{"compound": "ZrSSe", "space_group": "P3m1", "system": "Cl substituting for Se (site 5 of 5), 1 in 15", "method": "r2SCAN+D3(BJ)", "lattice constant a [Å]": 3.718, "lattice constant c [Å]": 30.09, "mean distance from the doped site to its 3 nearest neighbours [Å]": 2.707, "change in volume per atom [%]": -0.454}
{"compound": "titanite-type CaGe2O5", "space_group": "C2/c", "system": "Zn substituting for Ca, 1 in 4", "method": "DFT (PBEsol)", "substitution energy [eV]": 4.56}
{"compound": "CdHgZn2Se4", "space_group": "P1", "system": "neutral Se vacancy (next to 1 Hg and 3 Zn), 32-atom cell", "method": "HSE06 hybrid DFT", "theoretical widest gap near the Fermi level [eV]": 1.631, "theoretical gap between filled and empty levels [eV]": 1.631}
{"compound": "tetragonal Ti5GaSi2", "space_group": "I4/mcm", "system": "V_Ga^0 center, 32-atom supercell, referenced to the pure elements", "method": "SevenNet-0 (machine-learned potential)", "formation energy [eV]": 2.88}
{"compound": "monoclinic GaAl5N5P", "space_group": "Cm", "system": "V_Al^0 center (site 2 of 5), 36-atom supercell, referenced to the pure elements", "method": "r2SCAN meta-GGA", "formation energy [eV]": 2.59}
{"compound": "Sc2PdCu", "space_group": "P4/mmm", "system": "(110) surface, 9.2 Å film", "method": "DFT (PBEsol)", "remark": "doubtful", "density of states within about 0.2 eV of the Fermi level [states/eV per atom]": 0.777}
{"compound": "tetragonal Hf3MnIr2(110) surface", "space_group": "P4/mmm", "system": "slab thickness = 6.9 Å", "method": "HSE06 hybrid DFT", "work function [eV]": 4.26}
{"compound": "orthorhombic HfCrAl4(001) surface", "space_group": "Pmma", "system": "slab thickness = 19.7 Å", "method": "BEEF-vdW", "magnetic moment [μB/atom]": 0.30}
{"compound": "monoclinic ordered Mg0.75Zn0.25O", "space_group": "Cm", "system": "Au_Mg center (site 1 of 3), substituted fraction x = 1/12", "method": "MS0", "remark": "doubtful: it includes the strain energy of another functional's geometry", "substitution energy [eV]": 7.60}
{"compound": "hexagonal LaAuSi", "space_group": "P63/mmc", "method": "DFT-LDA", "density of states within about 0.4 eV of the Fermi level [states/eV per atom]": 0.600}
{"compound": "Sc5Se4", "space_group": "I4/m", "system": "P substituting for Se, 1 in 12", "method": "rev-vdW-DF2", "density of states within about 0.4 eV of the Fermi level [states/eV per atom]": 0.837}
{"compound": "orthorhombic TiW5PtAl", "space_group": "Pmm2", "method": "EAM (force field)", "bulk modulus [GPa]": 258}
{"compound": "monoclinic Ga3Al3P4As2", "space_group": "Pm", "method": "DD-r2SCANH", "theoretical widest gap near the Fermi level [eV]": 2.291, "theoretical gap between filled and empty levels [eV]": 2.291}
{"compound": "ZrSnS3Se", "space_group": "Pmn21", "system": "sheet, 2 layers", "method": "DFT-LDA", "remark": "doubtful", "work function [eV]": 6.42}
{"compound": "tetragonal Hf5Fe4Pd(101) surface", "space_group": "P4/mmm", "system": "slab thickness = 9.1 Å", "method": "r2SCAN meta-GGA", "remark": "doubtful", "magnetic moment [μB/atom]": 0.02}
{"compound": "Cs2ThBr6", "space_group": "Fm-3m", "method": "PET-OMat-S (machine-learned potential)", "volume [Å³/atom]": 43.2}
{"compound": "triclinic MgCd3Hg2Te6", "space_group": "P1", "system": "Ga_Hg center (site 1 of 2), substituted fraction x = 1/4", "method": "DFT (PBEsol)", "theoretical gap between filled and empty levels [eV]": 0.000}
{"compound": "monoclinic ordered Li2Ba0.5Sr0.5O2", "space_group": "C2/m", "method": "DFT (PBEsol)", "mean electronic relative permittivity": 3.644, "long-wavelength refractive index (mean over directions)": 1.909}
{"compound": "cubic NaHgPbSb", "space_group": "F-43m", "system": "Sn_Sb center, substituted fraction x = 1/8", "method": "PET-OMAD-S (machine-learned potential)", "substitution energy [eV]": 0.22}
{"compound": "triclinic Ni2Cu13(100) surface", "space_group": "P-1", "system": "slab thickness = 8.1 Å", "method": "r2SCAN meta-GGA", "surface energy [J/m2]": 1.97}
{"compound": "tetragonal Cs2CuAuI6", "space_group": "I4/mmm", "system": "Cs_i^0 center, 30-atom supercell, referenced to the pure elements", "method": "HSE06 hybrid DFT", "remark": "doubtful: it includes the strain energy of another functional's geometry", "formation energy [eV]": -1.27}
{"compound": "orthorhombic Ru2Si", "space_group": "Pnma", "system": "Mn_Ru center (site 2 of 2), substituted fraction x = 1/16", "method": "DFT (PBEsol)", "lattice constant a [Å]": 5.247, "lattice constant b [Å]": 3.972, "lattice constant c [Å]": 7.379, "mean distance from the doped site to its 13 nearest neighbours [Å]": 2.670, "change in volume per atom [%]": -0.325}
{"compound": "rhombohedral W6Ni7(10-11) surface", "space_group": "R-3m", "system": "slab thickness = 12.1 Å", "method": "r2SCAN+rVV10", "density of states within about 0.2 eV of the Fermi level [states/eV per atom]": 1.083}
{"compound": "orthorhombic RbAu2AsS4", "space_group": "I222", "method": "GAM", "transverse speed of sound in a polycrystal [km/s]": 1.119, "elastic Debye temperature [K]": 121.0}